First-principles data

With r2SCAN meta-GGA, we obtain for Na2CoSe2 (sodium cobalt selenide) in No. 72 (at a temperature of 300 K) a median free path of the heat carriers of 17 nm, a median vg of heat-carrying phonons of 1.7 km/s and a κ-weighted median phonon relaxation time of 8.5 ps.
Calculations on ZnInGaTe4 (zinc indium gallium telluride) in No. 82 with r2SCAN+rVV10 (remark: without LO-TO splitting) yield a highest phonon wavenumber at q = 0 (without LO–TO splitting) of 211 cm-1.
With r2SCAN and HSE06, we obtain for Gd2HfO5 (gadolinium hafnium oxide) in No. 62 a centre of the most intense infrared absorption band of 229 cm-1, a highest infrared intensity among the vibrational modes of 937 km/mol, a sum of infrared (IR) band intensities of 6676 km/mol and a frequency of the highest polar LO mode of 772 cm-1.
Calculations on BaTbAgTe3 (barium terbium silver telluride) in No. 63 with r2SCAN+rVV10 yield a √⟨u_a²⟩ of Ag at 298 K of 0.144 angstrom, a r.m.s. amplitude of vibration of silver parallel to the b axis at 298 K of 0.136 angstrom, a u_rms of Ag along c at 298 K of 0.135 angstrom, a √⟨u_a²⟩ of Ba at 298 K of 0.100 angstrom, a r.m.s. amplitude of vibration of barium parallel to the b axis at 298 K of 0.122 angstrom and a u_rms of Ba along c at 298 K of 0.141 angstrom.